r2SCAN run on Cs3MnCl5 (space group I4/mcm, #140), neutral cesium-site vacancy (VCs) (10-fold site), 36-atom simulation cell, with respect to the elemental phases finished: defect formation energy = 4.96 eV
r2SCAN+SOC run on Au4MgIn7 (space group Fd-3m), far pair finished: near-Fermi-level density of states (DOS, window half-width ≈ 0.4 eV) = 0.304 states/eV per atom